r2SCAN on r2SCAN+rVV10 geometries run on clean monoclinic ZrO2(-111) slab, surface Zr atom (bonded to 6 O, and to O of the adsorbate; 1.4 Å below the adsorbate-free surface's top heavy atom; one of 3 alike) beside intact adsorbed W(CO)6, coverage = 0.75/nm2 finished: net Bader charge of the zirconium atom in the ground state = 2.65 e, spread of initial-state Zr 3d5/2 binding-energy shifts over like sites (maximum minus minimum) = 0.10 eV
r2SCAN run on bixbyite O3Y2, complex formed by an O vacancy and Zr incorporated on the Y sublattice, charge -1, on the Y site with 6 O at 2.25 to 2.33 Å, atom: Zr with 5 O at 2.09 to 2.39 Å, part of the defect (remark: the ground state's spin is unsure; the vacancy's electrons may be shared out unevenly) finished: net Bader charge on Zr in the ground state = 1.60 e